DFT results

Compound  Space group  Method  Magnetic moment per atom [μ_B/atom]
orthorhombic Cu(NO₃)₂ (copper dinitrate)  Pmn2₁  r²SCAN  0.0